Simulation summary

PBEsol run on hexagonal Sc-Zr-Fe-Bi compound Sc3Zr3FeBi2 (P-62m, no. 189), neutral vacancy on the scandium sublattice, 27-atom simulation cell, with respect to the elemental phases finished: formation energy E_f = 2.05 eV
r²SCAN+D3(BJ)+SOC run on rhombohedral magnesium rhodium zinc oxide MgRh3Zn2O8 (R-3m, no. 166), neutral magnesium-on-rhodium antisite, 28-atom simulation cell, with respect to the elemental phases (remark: doubtful: it includes the strain energy of another functional's geometry) finished: formation energy E_f = -3.55 eV
PBEsol run on monoclinic hafnium tantalum carbide HfTa5C6 (C2/m, no. 12), neutral vacancy on the carbon sublattice (site 1 of 2), 36-atom simulation cell, with respect to the elemental phases (remark: doubtful) finished: formation energy E_f = 0.69 eV
PET-MAD-S 1.6 (machine-learned potential) run on Pb6CdSnS8 (P2/m), neutral Pb vacancy (site 1 of 4), 32-atom cell, from the pure elements finished: formation energy E_f = 1.24 eV
AM05 run on monoclinic Sn3Ge7Si6 (Cm, no. 8), neutral silicon-on-germanium antisite (site 1 of 7), 48-atom simulation cell, with respect to the elemental phases (remark: doubtful: it includes the strain energy of another functional's geometry) finished: formation energy E_f = 0.07 eV
r2SCAN run on rhombohedral potassium hexafluoroosmate(V) (R-3, no. 148), neutral vacancy on the fluorine sublattice, 24-atom simulation cell, with respect to the elemental phases (remark: doubtful) finished: formation energy E_f = 4.50 eV
PET-OMat-S (machine-learned potential) run on monoclinic Sb4O5Br2 (P21/c, no. 14), neutral vacancy on the antimony sublattice (3-fold site), 44-atom simulation cell, with respect to the elemental phases finished: formation energy E_f = 3.72 eV
LDA run on Ga4Se3S (Pmc21), neutral Ga vacancy (site 2 of 4), 32-atom cell, from the pure elements (remark: doubtful: it includes the strain energy of another functional's geometry) finished: formation energy E_f = 2.35 eV
PBEsol run on tetragonal Nb5Ge2Sb (I4/mcm, no. 140), neutral vacancy on the niobium sublattice (4-fold site), 32-atom simulation cell, with respect to the elemental phases (remark: doubtful: it relaxed to a cell whose proportions differ from the given one's by over 8%) finished: formation energy E_f = 1.68 eV
HSE06+D3(BJ) run on monoclinic Hf3TiSe6Te2 (P2/m, no. 10), neutral titanium-on-tellurium antisite, 24-atom simulation cell, with respect to the elemental phases (remark: doubtful: it includes the strain energy of another functional's geometry) finished: formation energy E_f = 3.68 eV
r2SCAN run on rhombohedral Mg-Pt-Ga compound Mg2Pt3Ga2 (R-3m, no. 166), neutral gallium self-interstitial, 28-atom simulation cell, with respect to the elemental phases finished: formation energy E_f = 1.06 eV
PET-OMat-S (machine-learned potential) run on Mo2CoNi (P4/mmm), neutral Ni vacancy, 32-atom cell, from the pure elements finished: formation energy E_f = 2.36 eV
r2SCAN run on Hf2TiCu4Si4 (C2/m), neutral Cu-on-Si antisite (next to 6 Cu, 2 Hf and 1 Ti), 33-atom cell, from the pure elements finished: formation energy E_f = 0.78 eV
HSE06 run on monoclinic strontium titanium fluoride SrTiF5 (C2/c, no. 15), neutral vacancy on the titanium sublattice, 28-atom simulation cell, with respect to the elemental phases (remark: doubtful: it includes the strain energy of another functional's geometry) finished: formation energy E_f = 6.44 eV
r2SCAN run on VMo3Ga2C2 (P3m1), neutral Ga-on-V antisite, 32-atom cell, from the pure elements finished: formation energy E_f = 2.85 eV
r²SCAN+rVV10 run on Nb3MoS7Se (R3m), neutral S vacancy (site 1 of 7), 36-atom cell, from the pure elements finished: formation energy E_f = 3.58 eV
PBEsol run on orthorhombic CaLaCuSSe2 (Cmcm, no. 63), neutral vacancy on the copper sublattice, 36-atom simulation cell, with respect to the elemental phases finished: formation energy E_f = 1.09 eV
PBEsol run on trigonal indium aluminum phosphide InAl2P3 (P3m1, no. 156), neutral vacancy on the aluminum sublattice (site 2 of 4), 48-atom simulation cell, with respect to the elemental phases finished: formation energy E_f = 4.78 eV
PET-OMAD-S (machine-learned potential) run on orthorhombic Ta-W compound Ta3W13 (Amm2, no. 38), neutral interstitial carbon atom, Ta-rich limit, 32-atom supercell finished: formation energy E_f = 1.02 eV
PET-MAD-S 1.6 (machine-learned potential) run on rhombohedral Hf3Ti2C2N3 (R-3m, no. 166), neutral vacancy on the carbon sublattice, 40-atom simulation cell, with respect to the elemental phases finished: formation energy E_f = 1.71 eV
r2SCAN run on tetragonal scandium ruthenium germanide ScRu2Ge2 (I4/mmm, no. 139), neutral vacancy on the germanium sublattice, 25-atom simulation cell, with respect to the elemental phases (remark: doubtful: the cell, or its vacuum, may be too small for this result) finished: formation energy E_f = 2.68 eV
r2SCAN run on Nb10Ga3Sn3 (P1), neutral Nb vacancy (site 5 of 6), 32-atom cell, from the pure elements finished: formation energy E_f = 1.84 eV
r²SCAN+D3(BJ)-ATM run on rhombohedral titanium zirconium carbide Ti4Zr2C5 (R-3m, no. 166), neutral zirconium-on-titanium antisite (site 1 of 2), 33-atom simulation cell, with respect to the elemental phases finished: formation energy E_f = 0.47 eV
HSE06 run on monoclinic hafnium zirconium nickel silicide Hf2ZrNi4Si4 (C2/m, no. 12), neutral vacancy on the silicon sublattice (6-fold site), 33-atom simulation cell, with respect to the elemental phases (remark: doubtful: it includes the strain energy of another functional's geometry) finished: formation energy E_f = 3.67 eV